Computed values

DFT-LDA run on MgTi5 (P-6m2), (11-20) surface, 8.8 Å film (remark: doubtful: it includes the strain energy of another functional's geometry) finished: γ_surf = 1.8 J/m2
r2SCAN meta-GGA run on Y2Hf2Ir3 (R-3m) finished: density of states within about 0.2 eV of the Fermi energy = 0.310 states/eV per atom
HISS run on TaMn2Si (Fm-3m), (110) surface, 4.1 Å film (remark: doubtful) finished: workfunction = 4.4 eV
r2SCAN meta-GGA run on TlCoCl3 (thallium cobalt trichloride) (P63/mmc, no. 194), (10-10) surface plane, 5.9 Å thick film finished: net magnetic moment μ = 0.6 μB/atom
r2SCAN meta-GGA run on Cd3 Zr1 (Pm-3m, no. 221) finished: unit-cell parameter a = 4.387 Å, density = 8.428 g cm⁻³, mean nearest-neighbor separation = 3.102 Å, shortest interatomic distance = 3.102 Å
r2SCAN meta-GGA run on Au4 Ba3 (R-3, no. 148), neutral vacancy on the gold sublattice (site 3 of 3), Au-rich case, periodic cell with 28 atoms finished: energy of formation = 1.1 eV
DFT (PBEsol) run on Sn3Si5 (P-4m2), neutral Si-on-Sn antisite (site 1 of 2), 32-atom cell, Sn-rich finished: energy of formation = -0.4 eV
r²SCAN+rVV10 run on H4 Pt1 Sr2 (I4/mmm, no. 139), silver atom occupying a platinum lattice site, 1/5 substitution finished: ΔE_sub = 1.7 eV